Calculated properties

NbWO4 [Cmmm, orthorhombic], (010) face, 14.1 Å film / GGA-PBEsol / mean density of states in a window of roughly ±0.2 eV centred on EF: 0.464 states/eV per atom
antifluorite Mg2Sn [Fm-3m], Al substituting for Sn, 1 in 8 / DFT-LDA / mean density of states in a window of roughly ±0.4 eV centred on EF: 0.173 states/eV per atom